r2SCAN gives Ti substituting for vanadium (Ti_V) in C15 Laves phase TaV₂ (1 in every 16 substituted) a unit-cell parameter a of 7.123 Å, an average of the 6 shortest interatomic distances from the doping site of 2.579 Å and an atomic volume change ΔΩ/Ω0 of 0.876 %.
MS0 gives neutral antisite Pd on the Al sublattice (Pd_Al) (13-fold site) in Pd₅Al₆ [C2/m, no. 12] (33-atom simulation cell, Al-rich chemical potentials) (remark: doubtful: it includes the strain energy of another functional's geometry) a defect formation energy of 2.88 eV.
MS-B86bl predicts that Ag substituting for Pd (11-fold site) in BaPd4B [Pnma] (1 in 16) has a density of states within about 0.4 eV of the Fermi energy of 0.301 states/eV per atom.
PET-MAD-S 1.6 (machine-learned potential) predicts that ScIn₃Zn₂N₂ [Amm2, no. 38] (remark: doubtful: the cell and its end members may not have kept one structure) has a mixing energy relative to Sc₂ZnN and In₂ZnN in the Cmcm structure of -79.57 meV atom⁻¹.
PBEsol gives Au substituting for Pt (site 1 of 4) in Pt2Ag [P3] (1 in 24) a substitution energy of 0.03 eV.
PBEsol predicts that GaAl₅ [P3̄m1, no. 164] has a mean atomic volume of 16.4 A^3/atom.
MACE-MPA-0 (machine-learned potential) predicts that TiIrGe [P6̄m2, no. 187] has an E_form of -0.71 eV/atom.
TM predicts that MgGa [Cmcm] (remark: doubtful: it includes the strain energy of another functional's geometry) has an E_form of -0.14 eV/atom. Measurements on MgGa (I41/a) find a formation enthalpy of -26 kJ/mol (referred to solid Mg and solid Ga).
PBEsol gives Hf substituting for Mg (Hf_Mg) in spinel dimagnesium silicate (1 in every 8 substituted) a substitution energy of 2.91 eV.
AM05 gives Sc₂NS [P6₃/mmc, no. 194] a density of states within about 0.4 eV of the Fermi energy of 0.360 states/eV per atom.
r2SCAN predicts that the (100) surface of Ca3Ir4Sn4 [I-43m] (8.0 Å film) has a computed E_gap of 0.00 eV.
HSE06 predicts that RhPdAs [P6̄2m, no. 189] has a density of states within about 0.2 eV of the Fermi energy of 0.176 states/eV per atom.
PBEsol gives a (100) slab of NbW₈ (~10 Å thick, outermost W replaced by Ta) an electron work function of 4.27 eV.
HISS gives HfRhNiSn [F4̄3m, no. 216] a density of states within about 0.4 eV of the Fermi energy of 0.433 states/eV per atom.
r2SCAN gives Th₂NBiO [I4̄m2, no. 119] a unit-cell parameter a of 4.085 Å, a c-axis lattice parameter of 13.03 Å, a density ρ of 10.74 g/cm^3, a mean nearest-neighbour distance of 2.608 Å and an average bond length from O to its 4 closest atoms of 2.375 Å.
PBEsol+U predicts that a (001) slab of MgY₂Se₃ (around 9 Å in thickness, indices relative to the ordered structure's axes, outermost Y exchanged for Lu) has an electron work function of 2.49 eV.